Calculated properties

| formula | space group | case | method | result |
|---|---|---|---|---|
| Co2NiB2 | #12 | - | DFT-r2SCAN | largest atomic moment 1.10 μB; magnetisation 0.00 T; size of the spin polarisation at Fermi level 0.00 %; lead of parallel spins over the best other order -11.8 meV per magnetic atom |
| V4MnFe3 | Im-3m | (110) surface | DFT-r2SCAN | surface energy 2.36 J/m² |
| ZrNbO4 | #12 | - | DFT-r2SCAN | formation energy -3.15 eV per atom |
| Na2HgSn | #194 | - | HSE06 with spin-orbit coupling | theoretical band gap 0.00 eV |